DFT results

Task: estimate the r2SCAN, quasi-harmonic to first order result for RbBa3TaO6 (space group R-3c).
Answer: mean linear thermal expansion at 300 K by r2SCAN 14.3 10⁻⁶/K, mean linear thermal expansion from 300 to 1000 K by r2SCAN 15.1 10⁻⁶/K, mean Grüneisen parameter at 300 K by r2SCAN 1.51 and thermal pressure coefficient at 300 K by r2SCAN 3.01 MPa/K

Task: estimate the r2SCAN+rVV10, quasi-harmonic to first order result for Cs2GeSe3 (space group C2/m).
Answer: mean linear thermal expansion at 300 K by r2SCAN 26.9 10⁻⁶/K, mean Grüneisen parameter at 300 K by r2SCAN 1.09 and thermal pressure coefficient at 300 K by r2SCAN 1.17 MPa/K

Q: What does r2SCAN+rVV10, quasi-harmonic to first order give for Ta2Co2GaSb (space group I-42d)?
A: The mean linear thermal expansion at 300 K by r2SCAN is 6.3 10⁻⁶/K, the mean linear thermal expansion from 300 to 1000 K by r2SCAN is 6.7 10⁻⁶/K, the mean Grüneisen parameter at 300 K by r2SCAN is 1.53 and the thermal pressure coefficient at 300 K by r2SCAN is 3.62 MPa/K.

Q: What does r2SCAN, quasi-harmonic to first order give for lanthanum fluoride (LaF3) (space group Pnma)?
A: The mean linear thermal expansion at 300 K by r2SCAN is 9.2 10⁻⁶/K, the mean linear thermal expansion from 300 to 1000 K by r2SCAN is 10.3 10⁻⁶/K, the mean Grüneisen parameter at 300 K by r2SCAN is 1.02 and the thermal pressure coefficient at 300 K by r2SCAN is 2.62 MPa/K.
Experiment gives LaF3 (hexagonal, P-3c1) a linear thermal expansion coefficient of 17 10⁻⁶/K.

Q: What does r2SCAN, quasi-harmonic to first order give for α-ferric oxide (space group R-3c)?
A: The mean linear thermal expansion at 300 K by r2SCAN is 8.0 10⁻⁶/K, the mean linear thermal expansion from 300 to 1000 K by r2SCAN is 9.5 10⁻⁶/K, the mean Grüneisen parameter at 300 K by r2SCAN is 1.53 and the thermal pressure coefficient at 300 K by r2SCAN is 4.93 MPa/K.
In experiments on Fe2O3 (R-3c), the linear thermal expansion coefficient is 8 10⁻⁶/K (α) and the Grüneisen parameter is 1.99 (hematite, 298 K).

Q: What does r2SCAN, quasi-harmonic to first order give for iron vanadate (FeVO4) (space group P-43m)?
A: The mean linear thermal expansion at 300 K by r2SCAN is -0.2 10⁻⁶/K, the mean linear thermal expansion from 300 to 1000 K by r2SCAN is 0.9 10⁻⁶/K, the mean Grüneisen parameter at 300 K by r2SCAN is -0.05 and the thermal pressure coefficient at 300 K by r2SCAN is -0.12 MPa/K.

Task: estimate the r2SCAN, quasi-harmonic to first order result for Mn4GaSe8 (space group F-43m).
Answer: mean linear thermal expansion at 300 K by r2SCAN 14.1 10⁻⁶/K, mean linear thermal expansion from 300 to 1000 K by r2SCAN 14.8 10⁻⁶/K, mean Grüneisen parameter at 300 K by r2SCAN 1.18 and thermal pressure coefficient at 300 K by r2SCAN 2.10 MPa/K

Q: What does r2SCAN, quasi-harmonic to first order give for MnTi2N3 (space group P-3m1)?
A: The mean linear thermal expansion at 300 K by r2SCAN is 9.5 10⁻⁶/K, the mean linear thermal expansion from 300 to 1000 K by r2SCAN is 11.1 10⁻⁶/K, the mean Grüneisen parameter at 300 K by r2SCAN is 1.89 and the thermal pressure coefficient at 300 K by r2SCAN is 6.45 MPa/K.